Simulation summary

We ran DFT-r2SCAN on gold diffusion by exchange with a vacancy in NiSi2 (Fm-3m, #225) (substituting for Si, as a complex with a vacant Si site) and found that its QTAIM (Bader) net atomic charge of Au at the saddle point is -0.41 e, its local magnetic moment on Au in the transition state is 0 Bohr magnetons, its saddle-point relaxation volume is -3.2 Å3, its shortest Au-Ni interatomic distance at the saddle point is 2.40 Å and its shortest Au-Si interatomic distance at the saddle point is 2.64 Å.